First-principles data

TASK predicts that monoclinic AlNbO4 (C2/m) has a TASK-calculated energy separation between the lowest direct gap and the fundamental gap of 0.20 eV.